Computed values

We ran rev-vdW-DF2 on the decomposition of SiHCl3* to SiHCl2* + Cl* over Ni/Si-terminated NiSi(111) in the presence of coadsorbed PF3 (2.6 nm⁻²) (surface cell area 1.16 nm²) (remark: the layer rearranges into a higher form than its reference, and a lower one may exist; the saddle is mainly another motion than the bond's breaking) and found that its d_TS(Cl-Si), breaking bond is 2.10 Å, its rigid-slab imaginary frequency at the first-order saddle point, given as a positive number is 87 cm^-1, its q_Bader(ads) at the TS is -0.11 e and its zero-point energy correction to the forward activation energy is -0.04 eV.
When dissociation of adsorbed SiBrCl2 into SiBrCl* and Cl* on Si-terminated Mo5Si3(110) is calculated with rev-vdW-DF2, the d_TS(Cl-Si), breaking bond is 2.42 Å, the rigid-slab imaginary frequency at the first-order saddle point, given as a positive number is 17 cm^-1, the q_Bader(ads) at the TS is -0.54 e and the zero-point energy correction to the forward activation energy is -0.02 eV.